Calculated properties

PBEsol run on Co6BSn2 in Fm-3m, (111) surface, 4.3 Å film (remark: doubtful) finished: spin polarisation near the Fermi level = -62.81 %
r2SCAN run on CoCu₃Al₆ (11-20) in P3m1, 6.1-Å-thick slab finished: surface energy = 1.49 J/m2
r2SCAN run on InGaAl₅P₇ in R3m, neutral phosphorus vacancy (site 4 of 7), 42 atoms per supercell finished: largest spin moment on one atom = 0.104 μB
LDA run on AlGeTe₃ in Cmc2₁, two-dimensional crystal, 2L finished: work function = 5.09 eV